Calculated properties

Sc₃Sn₃Si₂ [P6̄2m, no. 189], shear strain of +1.8% between the [11̄00] and [112̄0] directions
functional: PBEsol
calculated electronic band gap: 0.0 eV

Sn₂SSe [Pmn2₁, no. 31]
functional: rev-vdW-DF2
calculated electronic band gap: 0.6 eV

tin dioxide [P6₂22, no. 180]
functional: HSE06
calculated electronic band gap: 3.8 eV
observed: SnO2 (rutile, P42/mnm): band gap = 3.54 eV (298 K, direct)

C₄H₈N₁₀O₈ [P1̄, no. 2], biaxial ε∥ = -3%, (001) plane
functional: DD-r2SCANH
calculated electronic band gap: 5.3 eV

alpha-titanium, biaxial ε∥ = +1%, (112̄0) plane
functional: LAK
calculated electronic band gap: 0.0 eV
observed: unstrained Ti (P63/mmc): band gap = 0 eV (a metal, no gap)

Co3Ag4Cu [P2/m], +0.5% biaxial strain in the (001) plane
functional: PBEsol
calculated electronic band gap: 0.0 eV

rhombohedral Se [R-3]
functional: vdW-DF3-opt2
calculated electronic band gap: 0.9 eV
observed: band gap = 1.9 eV (rhombohedral (Se6 rings))

In2AgAu3Sn3 [P3m1]
functional: vdW-DF3-opt2
calculated electronic band gap: 0.0 eV

NaLaTi2O6 [P4/mmm], -2% biaxial strain in the (100) plane
functional: PBEsol
calculated electronic band gap: 1.9 eV

ScSH [P-6m2]
functional: GW (G₀W₀@HSE06)
calculated electronic band gap: 2.2 eV

Pd₄Co₄Si₃Ge [I4mm, no. 107]
functional: r2SCAN
calculated electronic band gap: 0.0 eV

LiNbO3-type ZnGeO3 [R3c]
functional: PBE0
calculated electronic band gap: 4.3 eV

In₅GaN₃Sb₃ [P3m1, no. 156]
functional: HSE06
calculated electronic band gap: 0.0 eV

Nb2WSi3C6 [P3m1], -2% uniaxial strain along [1-100]
functional: HSE06
calculated electronic band gap: 0.0 eV

Cs₂HI [P4/mbm, no. 127], (001)-plane biaxial strain: +1%, cell clamped out of plane
functional: PBEsol
calculated electronic band gap: 2.8 eV

Ti₂CoNiSi₂ [R3m, no. 160]
functional: HSE06
calculated electronic band gap: 0.0 eV

Pd₃Au₃In₂ [Pmmm, no. 47], -0.5% [001] uniaxial strain
functional: PBEsol
calculated electronic band gap: 0.0 eV

CrHgTe4 [P2/m]
functional: mTASK
calculated electronic band gap: 0.0 eV

Hg₄STe₃ [R3m, no. 160]
functional: HSEsol
calculated electronic band gap: 0.0 eV

AgAuZnSiS₄ [I4̄, no. 82], (001)-plane biaxial strain: +2%, cell clamped out of plane
functional: B1WC
calculated electronic band gap: 1.7 eV

Ga₇P₄As₃ [R3m, no. 160], lattice parameters set to In₇P₄As₃ values
functional: TASK
calculated electronic band gap: 0.3 eV

Rb₂NaTa₃O₉ [P3̄m1, no. 164]
functional: r2SCAN
calculated electronic band gap: 2.6 eV

Zr3NO [R-3], +2.25% shear strain between [1-100] and [0001]
functional: r2SCAN
calculated electronic band gap: 0.0 eV

C10H4F2O2Se [Pnma]
functional: r2SCANh
calculated electronic band gap: 4.1 eV